DFT results

r2SCAN+rVV10 predicts that a freestanding ZrO₂ membrane with (101) faces and 3 cation layers, derived from the monoclinic P21/c polymorph (pristine surface) (remark: not checked against measurements; it may have no barrier to the lower form; only metastable) has an effective coordination number in cation layer 1 (counted from the surface, mean of both faces) of 4.3 and an effective coordination number in cation layer 2 (counted from the surface, mean of both faces) of 5.5.
r2SCAN+rVV10 gives a freestanding HfO₂ membrane with (111) faces and 5 cation layers, derived from the monoclinic P21/c polymorph (exchange of one O for 2 F on both faces, 4 per face per 49 Å² cell) (remark: not checked against measurements) an effective coordination number in cation layer 1 (counted from the surface, mean of both faces) of 6.3, an effective coordination number in cation layer 2 (counted from the surface, mean of both faces) of 6.7 and an effective coordination number in cation layer 3 (counted from the surface, mean of both faces) of 6.7.
r2SCAN+rVV10 predicts that a vacuum-separated Hf₀.₅Zr₀.₅O₂ (101) slab containing 5 cation planes and constructed from the tetragonal structure (space group P42/nmc) ((hkl) in the 3.6 × 3.6 × 5.2 Å cell setting, Hf/Zr ordered in alternate planes, 2×1 in-plane supercell, no adsorbates) (remark: not checked against measurements) has an effective coordination number in cation layer 1 (counted from the surface, mean of both faces) of 6.1, an effective coordination number in cation layer 2 (counted from the surface, mean of both faces) of 7.0 and an effective coordination number in cation layer 3 (counted from the surface, mean of both faces) of 6.9.